Simulation summary

r2SCAN meta-GGA gives Be substituting for Ge in Hf5Ge3 (P63/mcm) (1 in 12) a near-Fermi-level density of states (DOS, window half-width ≈ 0.4 eV) of 0.451 states/eV per atom.
HSE06 hybrid DFT gives a neutral vacancy on the Au sublattice in ScAu4 (C2/m) (30-atom cell) (remark: doubtful: the average over energy may be far from the value at the Fermi level itself, and can even change the other way) a near-Fermi-level density of states (DOS, window half-width ≈ 0.4 eV) of 0.268 states/eV per atom.
r²SCAN+SOC predicts that Cs on the Rb site in RbGaPH (P3m1) (1 in 9) has a calculated maximum bandgap in the neighbourhood of the Fermi energy of 2.070 eV and a calculated HOMO-LUMO energy gap ΔE_HL of 2.070 eV.
r²SCAN+D3(BJ) gives TaW2S5Se (Cm) a formation enthalpy of -1.0 eV per atom.